NbBr2F [C2/m, No. 12] by r2SCAN, for the best-conducting or the mean polarisation → photon energy at which the interband ε2 reaches 1 for the best-conducting or the mean polarization 4.63 eV, first plasmon energy Ep (best-conducting or mean polarisation) 1.49 eV
ZnP5S3 [P-1, No. 2], gap: HSE06, wavelength: 589, thickness: 500 by r2SCAN+rVV10 with independent particles and HSE06's gap, at long wavelengths → independent-particle refractive index in the long-wavelength limit 2.83, long-wavelength birefringence in the independent-particle approximation 0.568
Li2HfWO6 [R3, No. 146] by r2SCAN → ε(0) 35.6
Pd2CuZn [Fm-3m, No. 225] by r2SCAN → atomic volume 13.5 Å^3/atom
RbNa2Nb3O9 [Pmc2_1, No. 26] by r2SCAN+rVV10 → hydrostatic charge constant (dh) 19.3 pC/N, minimum principal piezoelectric strain coefficient for a field along the polar axis -10.9 pC/N, maximum shear-mode piezoelectric charge coefficient 338.5 pC/N, maximum thickness-shear mode (TSM) coupling k² 85.0 %
Ba2NiPtO6 [P-3m1, No. 164] by r2SCAN+U → calculated lowest direct bandgap 1.40 eV
cubic perovskite lithium barium fluoride, temperature: 300 by r2SCAN → proportion of heat-carrying phonon scattering due to four-phonon interactions in an r2SCAN BTE calculation at 300 K 11 %, phonon mean free path at 50% cumulative lattice thermal conductivity at 300 K (BTE, r2SCAN) 5.3 nm
GeSb2O5 [Cmc2_1, No. 36] by HSE06 → calculated band-gap energy 3.62 eV